Simulation summary

- tetragonal Mn₃SnAs (space group P4̄m2, #115): DFT (PBEsol) formation enthalpy 0.27 eV per atom
- orthorhombic PtPd₃ (space group Cmmm, #65): HSE06 hybrid DFT (remark: doubtful: it includes the strain energy of another functional's geometry) formation enthalpy -0.02 eV per atom
- Y6Pb3O2 (space group I4/mmm): HSE06 hybrid DFT formation enthalpy -1.57 eV per atom
- rhombohedral BeZn₃Se₃Te (space group R3m, #160): r2SCAN meta-GGA formation enthalpy -0.72 eV per atom
- rhombohedral Cd₂Zn₅O₇ (space group R3m, #160): vdW-DF-cx (remark: doubtful: it includes the strain energy of another functional's geometry) formation enthalpy -1.43 eV per atom
- trigonal RaMgBiH (space group P3m1, #156): PBEsol+SOC (remark: doubtful: it includes the strain energy of another functional's geometry) formation enthalpy -0.59 eV per atom
- Si3Ge5 (space group R3m): PET-MAD-S 1.6 (machine-learned potential) formation enthalpy 0.01 eV per atom
- tetragonal ordered Ba₀.₇₅Ca₀.₂₅Te (space group P4/mmm, #123): PET-OMAD-S+D3(BJ) (machine-learned potential) formation enthalpy -1.69 eV per atom
- hexagonal Y₄C₂SbP (space group P6̄m2, #187): r2SCAN+rVV10 formation enthalpy -0.92 eV per atom
- tetragonal Ni₄NbV₃ (space group I4/mmm, #139): HSE06 hybrid DFT formation enthalpy -0.08 eV per atom
- trigonal Ti₃S₂Se₄ (space group P3m1, #156): rVV10 formation enthalpy -1.21 eV per atom
- Sc2HfAg (space group P4/mmm): OFR2 formation enthalpy -0.11 eV per atom
- tetragonal ordered SrTe₀.₂₅Se₀.₇₅ (space group P4/mmm, #123): r2SCAN+D3(BJ) formation enthalpy -2.30 eV per atom
- Sn2Cd2ZnTe5 (space group R3m): MS-PBEl (remark: doubtful: it includes the strain energy of another functional's geometry) formation enthalpy -0.23 eV per atom
- tetragonal NiCu₂Al (space group P4/mmm, #123): DFT (PBEsol) formation enthalpy -0.30 eV per atom
- hexagonal Nb₆CN₅ (space group P6̄m2, #187): DFT (PBEsol) formation enthalpy -1.16 eV per atom